DFT results

## Y3TaN4 (Cmmm)
DFT-r2SCAN results
majority-minus-minority spin polarisation of the current: 0.00 %
lowest Drude plasma frequency in any crystal direction: 4.80 eV
maximum plasma frequency over all directions: 5.38 eV
resistivity × mean free path (ρλ): 15.4 10⁻¹⁶ Ω m²
best-axis ρλ product: 14.1 10⁻¹⁶ Ω m²
resistivity times electron mean free path along the axis where the product is largest: 17.1 10⁻¹⁶ Ω m²

## Al₄Ta₂C₅ (R3̄m)
DFT-r2SCAN results
majority-minus-minority spin polarisation of the current: 0.00 %
lowest Drude plasma frequency in any crystal direction: 0.99 eV
maximum plasma frequency over all directions: 3.52 eV
resistivity × mean free path (ρλ): 33.0 10⁻¹⁶ Ω m²
best-axis ρλ product: 23.3 10⁻¹⁶ Ω m²
resistivity times electron mean free path along the axis where the product is largest: 197.1 10⁻¹⁶ Ω m²

## Ta₂Ti₄C₅ (C2/m)
DFT-r2SCAN results
majority-minus-minority spin polarisation of the current: 0.00 %
lowest Drude plasma frequency in any crystal direction: 3.22 eV
maximum plasma frequency over all directions: 4.27 eV
resistivity × mean free path (ρλ): 16.7 10⁻¹⁶ Ω m²
best-axis ρλ product: 12.6 10⁻¹⁶ Ω m²
resistivity times electron mean free path along the axis where the product is largest: 20.9 10⁻¹⁶ Ω m²

## Cr₅B₂P (I4/mcm)
DFT-r2SCAN results
majority-minus-minority spin polarisation of the current: -20 %
lowest Drude plasma frequency in any crystal direction: 2.70 eV
maximum plasma frequency over all directions: 2.86 eV
resistivity × mean free path (ρλ): 14.8 10⁻¹⁶ Ω m²
best-axis ρλ product: 14.4 10⁻¹⁶ Ω m²
resistivity times electron mean free path along the axis where the product is largest: 15.9 10⁻¹⁶ Ω m²

## Cr₅Si (Cmmm)
DFT-r2SCAN results
majority-minus-minority spin polarisation of the current: 0.00 %
lowest Drude plasma frequency in any crystal direction: 1.25 eV
maximum plasma frequency over all directions: 2.44 eV
resistivity × mean free path (ρλ): 19.1 10⁻¹⁶ Ω m²
best-axis ρλ product: 14.5 10⁻¹⁶ Ω m²
resistivity times electron mean free path along the axis where the product is largest: 47.0 10⁻¹⁶ Ω m²

## Ga₇PdPr₂ (P4̄m2)
DFT-r2SCAN results
majority-minus-minority spin polarisation of the current: 0.00 %
lowest Drude plasma frequency in any crystal direction: 2.85 eV
maximum plasma frequency over all directions: 3.98 eV
resistivity × mean free path (ρλ): 22.3 10⁻¹⁶ Ω m²
best-axis ρλ product: 19.0 10⁻¹⁶ Ω m²
resistivity times electron mean free path along the axis where the product is largest: 34.0 10⁻¹⁶ Ω m²

## NiRe₃Ti₄ (P4/mmm)
DFT-r2SCAN results
majority-minus-minority spin polarisation of the current: 0.00 %
lowest Drude plasma frequency in any crystal direction: 4.29 eV
maximum plasma frequency over all directions: 4.75 eV
resistivity × mean free path (ρλ): 11.3 10⁻¹⁶ Ω m²
best-axis ρλ product: 9.9 10⁻¹⁶ Ω m²
resistivity times electron mean free path along the axis where the product is largest: 15.7 10⁻¹⁶ Ω m²

## La3Bi2Se (Immm)
DFT-r2SCAN results
majority-minus-minority spin polarisation of the current: 0.00 %
lowest Drude plasma frequency in any crystal direction: 2.88 eV
maximum plasma frequency over all directions: 3.30 eV
resistivity × mean free path (ρλ): 30.5 10⁻¹⁶ Ω m²
best-axis ρλ product: 27.5 10⁻¹⁶ Ω m²
resistivity times electron mean free path along the axis where the product is largest: 35.1 10⁻¹⁶ Ω m²

## Zr4TcZn3 (P4/mmm)
DFT-r2SCAN results
majority-minus-minority spin polarisation of the current: 0.00 %
lowest Drude plasma frequency in any crystal direction: 1.92 eV
maximum plasma frequency over all directions: 3.33 eV
resistivity × mean free path (ρλ): 21.9 10⁻¹⁶ Ω m²
best-axis ρλ product: 17.6 10⁻¹⁶ Ω m²
resistivity times electron mean free path along the axis where the product is largest: 43.5 10⁻¹⁶ Ω m²

## SrPd2Bi2 (P21/m)
r²SCAN+rVV10 results
majority-minus-minority spin polarisation of the current: 0.00 %
rms Fermi velocity: 5.93 10⁵ m/s
lowest Drude plasma frequency in any crystal direction: 2.85 eV
resistivity × mean free path (ρλ): 19.9 10⁻¹⁶ Ω m²
best-axis ρλ product: 16.0 10⁻¹⁶ Ω m²
resistivity times electron mean free path along the axis where the product is largest: 35.5 10⁻¹⁶ Ω m²

## SrAg4Cd (P-6m2)
DFT-r2SCAN results
majority-minus-minority spin polarisation of the current: 0.00 %
lowest Drude plasma frequency in any crystal direction: 4.88 eV
maximum plasma frequency over all directions: 8.11 eV
resistivity × mean free path (ρλ): 13.4 10⁻¹⁶ Ω m²
best-axis ρλ product: 7.9 10⁻¹⁶ Ω m²
resistivity times electron mean free path along the axis where the product is largest: 20.8 10⁻¹⁶ Ω m²

## Ni₂Ge (P6₃/mmc)
DFT-r2SCAN results
majority-minus-minority spin polarisation of the current: 0.00 %
lowest Drude plasma frequency in any crystal direction: 4.17 eV
maximum plasma frequency over all directions: 5.72 eV
resistivity × mean free path (ρλ): 8.5 10⁻¹⁶ Ω m²
best-axis ρλ product: 7.5 10⁻¹⁶ Ω m²
resistivity times electron mean free path along the axis where the product is largest: 11.9 10⁻¹⁶ Ω m²

## BiPdMg (F4̄3m)
r²SCAN+rVV10 results
majority-minus-minority spin polarisation of the current: 0.00 %
rms Fermi velocity: 9.36 10⁵ m/s
lowest Drude plasma frequency in any crystal direction: 6.15 eV
resistivity × mean free path (ρλ): 12.6 10⁻¹⁶ Ω m²
best-axis ρλ product: 12.6 10⁻¹⁶ Ω m²
resistivity times electron mean free path along the axis where the product is largest: 12.6 10⁻¹⁶ Ω m²

## W₃Nb (Fm3̄m)
r²SCAN+rVV10 results
majority-minus-minority spin polarisation of the current: 0.00 %
rms Fermi velocity: 8.66 10⁵ m/s
lowest Drude plasma frequency in any crystal direction: 7.08 eV
resistivity × mean free path (ρλ): 9.3 10⁻¹⁶ Ω m²
best-axis ρλ product: 9.3 10⁻¹⁶ Ω m²
resistivity times electron mean free path along the axis where the product is largest: 9.3 10⁻¹⁶ Ω m²

## Na6GaGe2 (R-3m)
r²SCAN+rVV10 results
majority-minus-minority spin polarisation of the current: 0.00 %
rms Fermi velocity: 6.32 10⁵ m/s
lowest Drude plasma frequency in any crystal direction: 1.83 eV
resistivity × mean free path (ρλ): 36.6 10⁻¹⁶ Ω m²
best-axis ρλ product: 17.5 10⁻¹⁶ Ω m²
resistivity times electron mean free path along the axis where the product is largest: 80.3 10⁻¹⁶ Ω m²

## Li3Sr3Cd (Imm2)
DFT-r2SCAN results
majority-minus-minority spin polarisation of the current: 0.00 %
lowest Drude plasma frequency in any crystal direction: 3.17 eV
maximum plasma frequency over all directions: 3.79 eV
resistivity × mean free path (ρλ): 21.7 10⁻¹⁶ Ω m²
best-axis ρλ product: 18.7 10⁻¹⁶ Ω m²
resistivity times electron mean free path along the axis where the product is largest: 25.0 10⁻¹⁶ Ω m²

## Zr₃Se₄ (Cmmm)
DFT-r2SCAN results
majority-minus-minority spin polarisation of the current: 0.00 %
lowest Drude plasma frequency in any crystal direction: 3.77 eV
maximum plasma frequency over all directions: 5.20 eV
resistivity × mean free path (ρλ): 15.7 10⁻¹⁶ Ω m²
best-axis ρλ product: 11.7 10⁻¹⁶ Ω m²
resistivity times electron mean free path along the axis where the product is largest: 19.3 10⁻¹⁶ Ω m²

## Ni₃LaGe₂ (P6₃/mmc)
DFT-r2SCAN results
majority-minus-minority spin polarisation of the current: 0.00 %
lowest Drude plasma frequency in any crystal direction: 3.77 eV
maximum plasma frequency over all directions: 5.03 eV
resistivity × mean free path (ρλ): 11.6 10⁻¹⁶ Ω m²
best-axis ρλ product: 10.0 10⁻¹⁶ Ω m²
resistivity times electron mean free path along the axis where the product is largest: 17.4 10⁻¹⁶ Ω m²

## GaTi₂C MAX phase
DFT-r2SCAN results
majority-minus-minority spin polarisation of the current: 0.00 %
lowest Drude plasma frequency in any crystal direction: 1.96 eV
maximum plasma frequency over all directions: 4.55 eV
resistivity × mean free path (ρλ): 16.8 10⁻¹⁶ Ω m²
best-axis ρλ product: 12.6 10⁻¹⁶ Ω m²
resistivity times electron mean free path along the axis where the product is largest: 52.2 10⁻¹⁶ Ω m²

## Li2Pd2Ge (R-3m)
DFT-r2SCAN results
majority-minus-minority spin polarisation of the current: 0.00 %
lowest Drude plasma frequency in any crystal direction: 5.22 eV
maximum plasma frequency over all directions: 6.95 eV
resistivity × mean free path (ρλ): 10.7 10⁻¹⁶ Ω m²
best-axis ρλ product: 9.5 10⁻¹⁶ Ω m²
resistivity times electron mean free path along the axis where the product is largest: 14.4 10⁻¹⁶ Ω m²

## ZnRh₃Sr₂ (R3̄m)
DFT-r2SCAN results
majority-minus-minority spin polarisation of the current: 0.00 %
lowest Drude plasma frequency in any crystal direction: 1.90 eV
maximum plasma frequency over all directions: 3.53 eV
resistivity × mean free path (ρλ): 21.2 10⁻¹⁶ Ω m²
best-axis ρλ product: 16.4 10⁻¹⁶ Ω m²
resistivity times electron mean free path along the axis where the product is largest: 50.3 10⁻¹⁶ Ω m²

## Ti₄SiN₂ (Cmcm)
DFT-r2SCAN results
majority-minus-minority spin polarisation of the current: 0.00 %
lowest Drude plasma frequency in any crystal direction: 2.04 eV
maximum plasma frequency over all directions: 3.87 eV
resistivity × mean free path (ρλ): 16.5 10⁻¹⁶ Ω m²
best-axis ρλ product: 10.3 10⁻¹⁶ Ω m²
resistivity times electron mean free path along the axis where the product is largest: 34.1 10⁻¹⁶ Ω m²

## Li4CdIn3 (P-4m2)
r²SCAN+rVV10 results
majority-minus-minority spin polarisation of the current: 0.00 %
rms Fermi velocity: 10.94 10⁵ m/s
lowest Drude plasma frequency in any crystal direction: 5.38 eV
resistivity × mean free path (ρλ): 19.2 10⁻¹⁶ Ω m²
best-axis ρλ product: 18.7 10⁻¹⁶ Ω m²
resistivity times electron mean free path along the axis where the product is largest: 20.3 10⁻¹⁶ Ω m²

## Sc5Bi4Te (I4/m)
r²SCAN+rVV10 results
majority-minus-minority spin polarisation of the current: 0.00 %
rms Fermi velocity: 5.67 10⁵ m/s
lowest Drude plasma frequency in any crystal direction: 3.00 eV
resistivity × mean free path (ρλ): 31.1 10⁻¹⁶ Ω m²
best-axis ρλ product: 30.0 10⁻¹⁶ Ω m²
resistivity times electron mean free path along the axis where the product is largest: 31.7 10⁻¹⁶ Ω m²